## Ca2Al2O5 [Fmmm], Ge substituting for Al (4-fold site), 1 in 8
AK13 results
total magnetic moment per cell: 1 Bohr magnetons
highest spin moment of any atom: 0.329 Bohr magnetons

## ZrHgS2 [C2/c, #15]
PBEsol results
computed band gap: 0.00 eV

## MgZn7S7Te [P1], neutral Zn vacancy (site 3 of 7), 32-atom cell, from the pure elements
r2SCAN results
formation enthalpy: 2.63 eV

## UPS [P4/nmm, #129], neutral phosphorus vacancy, supercell size: 24 atoms, reference: pure elements
HSE06 results
remark: doubtful: it includes the strain energy of another functional's geometry
formation enthalpy: 1.65 eV

## Fe2Co [Fmmm, #69]
PET-OMat-S (machine-learned potential) results
cell volume per atom: 11.5 Å^3/atom

## LaAu6Si2 [P4/mmm, #123], neutral lanthanum self-interstitial, supercell size: 36 atoms, reference: pure elements
r2SCAN results
remark: doubtful: the cell, or its vacuum, may be too small for this result
formation enthalpy: 1.87 eV

## MnAu6Ag2 [C2/m, #12]
LDA results
DOS within ~0.2 eV of E_F: 0.307 states/eV per atom
spin polarization around the Fermi energy: -10.65 %
highest spin moment of any atom: 4.127 Bohr magnetons

## Al6As5Sb [R3, #146], tin replacing antimony, 1-in-4 replacement
B1WC results
highest spin moment of any atom: 0.133 Bohr magnetons

## Au3Cu2Ge [P4/mmm, #123], antimony replacing germanium, 1-in-4 replacement
r2SCAN+SOC results
remark: doubtful
substitution energy: 0.06 eV

## In4GaAs3Sb2 [R3m], (11-20) surface, 8.7 Å film
HSE06 results
E_vac − E_VBM: 5.11 eV

## LaPdGeN [P4/nmm, #129]
PBEsol results
remark: without LO-TO splitting
highest optical phonon frequency at Γ: 635 1/cm

## BaRu2Ge2 [Fddd, #70]
rev-vdW-DF2 results
DOS within ~0.4 eV of E_F: 0.350 states/eV per atom

## ScInTe2 [R3m, #160], neutral indium vacancy, cell size N_atoms = 28
HSE12s results
DOS within ~0.4 eV of E_F: 0.124 states/eV per atom

## LiCu8 [C2/m, #12]
r2SCAN results
cell volume per atom: 11.5 Å^3/atom

## Nb5W2Mo5 [C2/m, #12], vanadium replacing niobium (next to 6 Mo, 6 Nb and 2 W), 1-in-15 replacement
r2SCAN results
DOS within ~0.4 eV of E_F: 0.597 states/eV per atom

## AlSiTe [R-3m, #166], ultrathin sheet, 2-layer
rVV10 results
E_vac − E_VBM: 4.86 eV